Calculated properties

formula  system  functional  remark  result
Si(111), with one H on each top Si atom, after 7.8 exchanges per nm² of H for F  one impact of a neutral 25 eV Ar atom, incident along the normal, on a line that passes 1.72 Å from F 1.6 Å above the top and 1.72 Å from Si at the top, slab at 0 K, at the moment of the greatest force on the projectile  r²SCAN molecular dynamics  one trajectory, not a mean  force on the projectile 30.3 eV/Å; distance from the projectile to the nearest Si atom 1.61 Å; kinetic energy of the projectile 5.21 eV
low-cristobalite SiO2(101) carrying 4.9 non-geminal silanols per nm², with 2.5 HF per nm² added  one impact of a neutral 25 eV Ar atom, incidence along the surface normal, lateral distance 1.30 Å to the O atom 1.1 Å below the top and 0.26 Å to the Si atom 2.1 Å below the top, slab temperature 0 K, at peak projectile force  r²SCAN molecular dynamics  one trajectory, not a mean  force on the projectile 30.1 eV/Å; distance from the projectile to the nearest Si atom 1.64 Å; depth of the projectile (below the host's highest atom, negative above it) 0.69 Å; kinetic energy of the projectile 3.45 eV